We ran PBE0-D3(BJ)//ωB97X-D3(BJ) on the gas-phase dissociation SnMe3(NCO) → SnMe3 + NCO (remark: not checked against measurements) and found that its dissociation energy at 0 K is 4.13 eV. We ran a mean-field microkinetic model on r²SCAN+rVV10//rev-vdW-DF2 (worse than guessing on published processes) on thermal atomic layer deposition of IrSi from sequential IrCl(CO)3 and SiH3Cl pulses on the silicon-terminated IrSi(011) surface (lattice parameters b < a < c) (doses: 10 Pa for 2 s then 100 Pa for 10 s, with 5 s purges) (remark: this model missed its lab check; growth from the precursor alone may be false; the model has no sink for the precursor's carbon, so any that stays limits growth; some by-products' volatility is assumed; self-limited growth, off the film's composition) and found that its net growth per cycle of iridium at a deposition temperature of 200 °C is 2.1 atoms/nm², its net growth per cycle of silicon at a deposition temperature of 200 °C is 0.86 atoms/nm², its net growth per cycle of iridium at a deposition temperature of 300 °C is 4.5 atoms/nm² and its net growth per cycle of silicon at a deposition temperature of 300 °C is 7.4 atoms/nm². We ran HSE06 (relaxed in HSE06) on an O vacancy holding one H in amorphous In-Ga-Zn oxide (In:Ga:Zn = 3:2:1) (remark: a learned potential made the glass; not checked against measurements) and found that its standard deviation among sites of the energy per H to fill the vacancy from gaseous H2, empty vacancy at q = 0, filled vacancy at q = +1, Fermi level at the conduction band edge is 0.37 eV and its standard deviation among sites of the energy per H to fill the vacancy from gaseous H2, empty vacancy at q = +2, filled vacancy at q = +1, Fermi level at the conduction band edge is 0.31 eV. When the dissociative attachment process e + SnHBr3 → H⁻ + SnBr3 in the gas phase is calculated with CCSD(T)//ωB97X-D3(BJ) (remark: not checked against measurements), the thermodynamic threshold (T = 0 K) is 2.14 eV. When a single Ru adatom on Cu(111) with Pb in a quarter of its top layer is calculated with r²SCAN+rVV10 (remark: not checked against measurements; the adatom is metastable, as it's lower once it enters or rearranges the surface; functionals disagree on its spin; the added element's arrangement is assumed), the hopping diffusion barrier E_hop along the lowest-barrier direction is 0.738 eV and the exchange diffusion barrier with a surface atom is 1.150 eV. We ran optB88-vdW//rev-vdW-DF2 on the dissociation of adsorbed MoO2(NH2)Br2 into adsorbed MoO2(NH)Br2 and H on Mo/N-terminated β-Mo2N(001) (remark: this method puts whole depositions too far uphill) and found that its ΔE of reaction with adsorbates at infinite separation is 0.48 eV. We ran r²SCAN with semicore states on an O atom (bonded to 1 In and 2 Ga at 1.81 to 2.06 Å) in a-InGaZnO4 (defect-free, melt-quenched sample 4) (remark: such values missed their lab check; a learned potential made the glass) and found that its ¹⁷O C_Q is 5.24 MHz. We ran r²SCAN+rVV10 on Sn (single atom) / free-standing pristine 1L 1T-HfS2 (transition state for permeation through the layer) and found that its ΔE_def(sheet) is 5.00 eV. When a Ga atom (bonded to 4 O; 3.13 Å from the defect) at an O vacancy (charge +2; the missing O was bonded to 2 In and 2 Zn; nearest metals Zn at 2.3 Å, In at 2.6 Å, Zn at 2.8 Å, In at 2.8 Å and Ga at 3.1 Å) in amorphous indium gallium zinc oxide with an atomic ratio of In:Ga:Zn = 5:1:3 is calculated with r2SCAN (remark: not checked against measurements; a learned potential made the glass; includes a lasting rearrangement of the glass; without the cell's charged background, about 0.2 eV higher per unit of positive charge; with the core hole its sign may differ), the initial-state chemical shift of the Ga 1s binding energy from its mean in the defect-free film is -0.33 eV and the initial-state Ga 1s core-level shift (CLS) from the same atom's binding energy in the pristine structure is -0.18 eV. When F⁺ elimination from AsF2Cl⁺ in vacuum to yield AsFCl is calculated with ωB97M-V//ωB97X-D3(BJ) (remark: not checked against measurements), the fragmentation energy at 0 K is 10.70 eV. We ran r²SCAN ΔSCF on r²SCAN+rVV10 geometries on a Cl atom (bonded to H, and to Rh of the surface) of intact adsorbed HCl on Rh(111) (clean surface) (areal coverage of 1.01 per square nanometer) (remark: at best metastable, as a reacted form is lower) and found that its Cl 2p3/2 binding energy (referenced to the Fermi level, calibrated to one measured line) is 200.38 eV. When the reaction O-H* + MoO2Cl2 → O-MoO2Cl* + HCl (first ligand exchange) on hydroxylated wurtzite ZnO(0001) with 5.6 bridging OH/nm² (in-plane supercell area 1.08 nm²) is calculated with r²SCAN+rVV10 (remark: the polar slab has an unscreened field), the Mo-O bond length of the newly formed bond in the product is 1.75 angstrom. When an O atom (bonded to 3 Ga; 3.07 Å from the defect) at interstitial H (charge +1; as a hydroxyl; nearest metals Ga at 2.5 Å, Ga at 2.6 Å, Ga at 2.6 Å, Ga at 3.2 Å and Ga at 3.3 Å) in a-Ga2O3 is calculated with r2SCAN (remark: such values missed their lab check; a learned potential made the glass), the ¹⁷O C_Q is 5.12 MHz and the η_Q is 0.35. We ran LDA on Pca2₁ HfO2 with 12.5% Tm on cation sites, compensated by vacancies on 3.12% of O sites (mechanically free, single Hf28Tm4O62 SQS, monodomain, long axis as 1, polarization as 3, sign of P taken from the fluorite reference) (remark: not checked against measurements) and found that its elastic constant C44 is 76 GPa, its elastic constant C55 is 67 GPa and its elastic constant C66 is 106 GPa. When gaseous TaClBr2 (name: dibromochlorotantalum) is calculated with B2GP-PLYP-D3(BJ)//ωB97X-D3(BJ) (remark: not checked against measurements; a ground state's spin is unsure), the IP_vert is 7.42 eV, the adiabatic ionisation potential (AIP) is 7.20 eV, the vertical electron affinity is 1.31 eV and the adiabatic electron affinity (EA_a) is 1.50 eV. We ran rev-vdW-DF2//r²SCAN+rVV10 on the reaction Ni(PMe3)2* + 2 Cl* → Ni vacancy + NiCl2(PMe3)2(g) at a top Ni atom (originally bonded to 5 Cl) on (10-14)-oriented NiCl2 surface (1.44 nm² slab cell) (remark: not checked against measurements; another spin state is close in energy; its electronic state is in doubt) and found that its E_des(etch product) is 1.79 eV.